Computed values

According to rev-vdW-DF2, FrTl2Cl3 (I4/mmm) has a mean electron effective mass of 0.57 m_e.
According to PBEsol, NaBeP (P4/nmm) has a bulk modulus of 53 GPa.
At the HSE06+SOC level, a Cl-for-Se substitution (Cl_Se) (site 2 of 7) in GeGa4Se7 (Pc) (1 in 28) shows a calculated widest gap near the Fermi level of 1.980 eV.
According to LDA, a neutral Ni self-interstitial (Ni_i) in La2Ni3Zn5 (P-4m2) (30-atom cell) has a density of states within about 0.4 eV of the Fermi level of 0.646 states/eV per atom.
According to r²SCAN+D3(BJ), a P-for-S substitution (P_S) (next to 2 Ta and 1 Zr) in TaZrS4 (P2/m) (1 in 16) (remark: doubtful: the average over energy may be far from the value at the Fermi level itself, and can even change the other way) has a density of states within about 0.4 eV of the Fermi level of 0.343 states/eV per atom.
At the HSE06 level, a Ni-for-Cu substitution (Ni_Cu) in Cu2FeGeSe4 (Fmm2) (1 in 8) shows a net spin moment of the cell of 1 μB and a largest spin moment on one atom of 3.419 μB.
According to r²SCAN, the (100) surface plane of Ba2Sr2P2O (I4/mmm) (12.1 Å film) (remark: doubtful: the gap is so narrow that the bands may be crossed or inverted) has a calculated band gap of 0.14 eV.
According to r²SCAN, a neutral Rb monovacancy (V_Rb) (next to 4 S and 2 Se) in Rb3TaS2Se2 (Fmm2) (32-atom cell, from the pure elements) has a formation energy of 3.91 eV.
According to BEEF-vdW, neutral Pt on the Se site (Pt_Se) (site 2 of 3) in Pt3TeS2Se3 (P3m1) (36-atom cell) has a density of states within about 0.4 eV of the Fermi level of 0.259 states/eV per atom.
At the PBEsol level, a neutral Se monovacancy (V_Se) (site 3 of 4) in Ba2SiSe5 (Cm) (32-atom cell, from the pure elements) shows a formation energy of 0.20 eV.
At the HSE06 level, a Cu-for-Au substitution (Cu_Au) in SrMgAu2Ge2 (C2/m) (1 in 8) (remark: doubtful) shows a substitution energy of 0.54 eV.
According to r²SCAN, Ti2MnPt2CuAl2 (P-4m2) has a lattice constant a of 4.279 Å and a lattice constant c of 6.099 Å.
At the PBEsol level, a (001) film of Au2Cu3 (about 15 Å thick, with Li for the outermost Au) shows a mean distance to the nearest neighbour of 2.533 Å, a height between the outermost atoms of 12.52 Å and a distance from a replaced site to the nearest atom of the rest of the film of 2.601 Å.
At the PBEsol level, Hf3Sb (P1) shows a density of states within about 0.4 eV of the Fermi level of 0.705 states/eV per atom.
According to LDA, I substituting for Te (6-fold site) in Bi2Te3-type In2Te3 (R-3m) (1 in 21) (remark: doubtful: the result may owe much to the strain of another method's geometry) has a density of states within about 0.4 eV of the Fermi level of 0.191 states/eV per atom.
At the PBEsol level, the (001) surface plane of Ti2Fe3Pt4 (C2/m) (23.0 Å film) shows a density of states within about 0.2 eV of the Fermi level of 0.853 states/eV per atom, a spin polarisation near the Fermi level of -23.59 % and a largest spin moment on one atom of 3.000 μB.